In2Ga2BAs5 [Cm, No. 8], Ge incorporated on the As sublattice (site 2 of 5), 1 in every 15 substituted
functional: LDA
remark: doubtful: it includes the strain energy of another functional's geometry
substitution energy: 0.83 eV

ZrNb2N3 [R32], C substituting for N, 16.7% C
functional: HISS
DOS near EF (about ±0.4 eV): 0.281 states/eV per atom

Ba5BiAs2 [I4/mcm]
functional: vdW-DF-cx
DOS near EF (about ±0.4 eV): 0.462 states/eV per atom

Zn-In compound Zn3In [Cmcm, No. 63]
functional: PET-OMat-S (machine-learned potential)
volume: 18.9 A^3/atom

ruthenium boride RuB [P-6m2, No. 187], (11-20) facet, 9.9 Å thin film
functional: optPBE-vdW
surface energy γ: 3.08 J/m2

ordered Mg0.25Cd0.75Te [Pmm2, No. 25], Hg incorporated on the Cd sublattice (site 1 of 2), 1 in every 12 substituted
functional: HSE06
calculated widest band gap in the vicinity of the Fermi level: 1.815 eV
calculated ε(lowest unoccupied) − ε(highest occupied): 1.815 eV

lanthanum aluminum oxide La3AlO [Cmcm, No. 63]
functional: HSE06
calculated energy band gap: 0.00 eV

Ag-Cu compound Ag4Cu [C2/c, No. 15], (001) facet, 6.9 Å thin film
functional: r2SCAN
DOS near EF (about ±0.2 eV): 0.308 states/eV per atom

ordered InAs0.2Sb0.8 [Cm, No. 8]
functional: MACE-MPA-0+D3(BJ) (machine-learned potential)
lowest ω_opt(Γ) (< 0 if imaginary): 38.67 1/cm

copper tin sulfide Cu2SnS3, (010)-oriented slab, film thickness ~11 Å, plane indexed on the ordered lattice
functional: rev-vdW-DF2
electron affinity: 4.88 eV

Nb-W compound Nb3W [R-3m, No. 166], (0001) facet, 4.6 Å thin film
functional: SCAN+rVV10
remark: doubtful: it includes the strain energy of another functional's geometry
surface energy γ: 3.00 J/m2

GeBiGaTe4 [C2/m, No. 12], 2D form, 1L
functional: r²SCAN+rVV10
E_vac − EF: 5.11 eV

Mg-Cd-Sc-In compound Mg2CdSc6In3 [C2/m, No. 12]
functional: PBEsol
volume: 21.7 A^3/atom

cobalt silicide Co3Si [Fm-3m, No. 225], neutral Si-on-Co antisite defect (next to 8 Co), Co-rich limit, 32-atom supercell
functional: SevenNet-0 (machine-learned potential)
ΔEf: -0.44 eV

Ta-Ni-Al compound TaNiAl2 [P4/mmm, No. 123], (110) facet, 4.0 Å thin film
functional: PBEsol
surface energy γ: 2.03 J/m2

La4GePTe2 [P2/m, No. 10]
functional: PBEsol
DOS near EF (about ±0.4 eV): 0.341 states/eV per atom

(010) La3NTeSe surface [P2_1/m, No. 11], 6.3 Å thin film
functional: PBEsol
calculated energy band gap: 0.00 eV

barium niobium oxide BaNb2O6 [C2/m, No. 12]
functional: MACE-MPA-0 (machine-learned potential)
GH: 35.69 GPa
E_VRH: 92.62 GPa
νH: 0.298
polycrystalline longitudinal sound velocity: 5.121 km/s
vt (polycrystal): 2.748 km/s
Debye temperature ΘD from the average sound velocity: 359.9 K

ordered InTe0.375Se0.5S0.125 [P3m1, No. 156]
functional: HSE06+D3(BJ)
calculated widest band gap in the vicinity of the Fermi level: 0.826 eV
calculated ε(lowest unoccupied) − ε(highest occupied): 0.826 eV

LaRh4Ge2 [P42/mnm], (001) surface, 9.7 Å film
functional: PBEsol
DOS near EF (about ±0.2 eV): 0.963 states/eV per atom

Hf-Ru-Au compound Hf2RuAu6 [C2/m, No. 12]
functional: PBEsol
remark: without LO-TO splitting
highest-frequency Γ mode without LO–TO splitting: 178 1/cm

CuGa2AsTe2 [I-4m2, No. 119]
functional: r2SCAN
cell length a: 4.162 Å
length of lattice vector c: 17.83 Å
ρ_calc: 5.733 g/cm3
average nearest-neighbour interatomic distance: 2.517 Å
separation of the closest pair of atoms: 2.489 Å

Nb-W-Mo compound NbW2Mo [Fm-3m, No. 225], Ta incorporated on the Nb sublattice, x_Ta = 6.25%
functional: HISS
DOS near EF (about ±0.4 eV): 0.373 states/eV per atom

Sn6GeSi5 [Pm, No. 6], neutral vacant Sn site (site 2 of 6), 24-atom supercell, referenced to the pure elements
functional: PBEsol
ΔEf: 1.29 eV